[r2SCAN] V₃ON in R3̄: maximum on-site magnetic moment = 0.89 μ_B, magnetization = 0.02 T, modulus of the electron spin polarization P(EF) = 11 %, energy of the lowest non-ferromagnetic order relative to the ferromagnetic state = -18 meV per magnetic atom
[r2SCAN] gadolinium bismuth iron oxide (GdBiFe₂O₆) in Pmc2₁, (100) face: surface energy per unit area = 0.7 J/m2
[r2SCAN] Zn2BiSb3 in P21/c: average volume per atom = 32 Å^3/atom
[strained cells' stresses (r2SCAN+rVV10)] Sn₂Na₂Rb₂Sb₂BrCl in P3̄m1: longitudinal elastic modulus (AMSET input) = 45 GPa
[HSE06 with spin-orbit coupling] thallium bismuth oxide (TlBiO₂) in Pm: HSE06 linear spin-splitting constant α_CBM = 1.90 eV Å, HSE06 overall share of conduction-band-edge spins along a single axis = 74 %, difference between the minimum direct gap and the fundamental gap (HSE06+SOC) = 0.02 eV, HSE06 overall share of valence-band-edge spins along a single axis = 70 %, valley splitting Δv of the valence band edge at the HSE06 level = 0.000 meV, relative weight of the Rashba component in the HSE06 conduction-band-edge spin texture = 38 %
[Boltzmann transport with scattering in proportion to the density of states (r2SCAN's bands fitted to HSE06's, with spin-orbit coupling)] MoZrTe₂S₂ in P3̄m1, temperature: 300, bands: hse06, doping: 20: Seebeck coefficient at room temperature and an electron concentration of 10²⁰ cm⁻³ with a scattering rate proportional to the density of states = -79 uV/K, Seebeck coefficient at room temperature and a hole concentration of 10²⁰ cm⁻³ (scattering rate proportional to the DOS) = 17 uV/K
[r2SCAN] Hf6Ga2O in Fm-3m: D_calc = 12.44 g/cm^3, E_hull (compound itself excluded from the hull) = 173 meV/atom, atomisation energy per atom = 5.97 eV atom⁻¹
[r2SCAN+rVV10] MoTeSe in R3m: modulus of rigidity = 32 GPa, modulus of elasticity = 77 GPa
[r2SCAN+rVV10] cesium copper titanium selenide (Cs₂Cu₂TiSe₄) in P4₂/mcm: modulus of rigidity = 21 GPa, modulus of elasticity = 53 GPa
[r2SCAN] Cs2SeO3 in P-3m1: modulus of rigidity = 7 GPa, modulus of elasticity = 20 GPa
[r2SCAN] Ni-Ir compound NiIr₂ in Pnma: D_calc = 18.63 g/cm^3, E_hull (compound itself excluded from the hull) = 71 meV/atom, atomisation energy per atom = 6.24 eV atom⁻¹, Fermi-level density of states = 1.13 per eV per atom
[r2SCAN] Sr2Ge in Fm-3m, (111) surface: E_vac − E_VBM = 2.5 eV
[r2SCAN] scandium tantalum boride (Sc₃TaB₆) in Amm2: magnetic moment per atom = 0.0 μB per atom
[PBEsol, with HSE06's band energies] magnesium mercury sulfide (Mg₃HgS₄) in P4̄3m: acoustic-phonon resistivity share ρac/ρ for electrons (nearest 5%) = 5 %, electron transport lifetime τtr = 29 fs, μn from full matrix elements, maximum over axes = 210 cm2/V·s, magnitude of the thermoelectric power α for electron doping of 10¹⁸ cm⁻³ within that model = 270 uV/K, electron density-of-states effective mass (HSE06) = 0.23 m_e, acoustic-phonon share of the inverse hole mobility 1/μh (nearest 5%) = 20 %
[AMSET without the carriers' screening of phonons (r2SCAN's bands fitted to HSE06's, with spin-orbit coupling)] scandium indium sulfide (Sc₃InS₆) in R3: AMSET-calculated hole mobility μh at 900 K = 3 cm2/V·s, AMSET-calculated p-type power factor maximized over carrier concentration at 900 K = 6.5 μW/(cm K²), S (AMSET, p = 10¹⁹ cm⁻³, T = 900 K) = 505 uV/K, ZT_max (p-type, T = 900 K, κph assumed) = 0.45, AMSET hole mobility along the second-best axis at 900 K = 2 cm2/V·s, inverse hole lifetime due to polar phonons in the impurity-free crystal at 900 K = 425.7 per ps
[r2SCAN] BAsO₃ in Pna2₁: D_calc = 2.80 g/cm^3, E_hull (compound itself excluded from the hull) = 25 meV/atom, atomisation energy per atom = 5.40 eV atom⁻¹